GaBAsSb in R3m, no. 160 by DFT (PBE) (remark: without LO-TO splitting) => top zone-centre optical mode 692 cm-1
CaS3 in Pmm2, no. 25, at 0.5 GPa by DFT (PBEsol) (remark: doubtful) => density of states within about 0.2 eV of the Fermi energy 0.158 states/eV per atom